Calculated properties

Within DD-PBE0 on HSE06 geometries, Hf on Al's site next to Sc on Al's site in wurtzite AlN (P63mc) (charge -1, spin 1, about Cs symmetry, nucleus: Al with 4 N at 1.84 to 1.89 Å, 3.24 Å from the atom with the most spin, mean of 2 alike) (remark: the isotropic part lacks core polarization) is found to have a ²⁷Al isotropic hyperfine coupling constant of 15.5 MHz and a ²⁷Al anisotropic hyperfine constant b (A∥ = a + 2b) of 0.88 MHz.
Mg on Al's site in θ-Al2O3 (C2/m) (charge +1, spin 1, on the Al site with 6 O at a mean 1.93 Å, about Cs symmetry, nucleus: Al with 6 O at 1.87 to 1.97 Å, 1.97 Å from the atom with the most spin, mean of 2 alike) was studied in r2SCAN on HSE06 geometries (remark: the isotropic part lacks core polarization), where its ²⁷Al isotropic hyperfine coupling constant equals -6.98 MHz and its ²⁷Al anisotropic hyperfine constant b (A∥ = a + 2b) equals 0.38 MHz.